First-principles data

The N-Y pair ($\mathrm{N_{O}}$–$\mathrm{Y_{Zr}}$) in monoclinic ZrO$_2$ (P2$_1$/c) (charge -1, spin 1/2, on the O site with 4 Zr at a mean 2.21 Å, about C1 symmetry, nucleus: Zr with 6 O at 2.07 to 2.25 Å and 1 N at 2.25 Å, 2.25 Å from the atom with the most spin) was studied in r2SCAN on HSE06 geometries (remark: this charge is never the stable one; the sign means little, as η is near 1), where its quadrupole coupling eQVzz/h of ⁹¹Zr equals -21.3 MHz.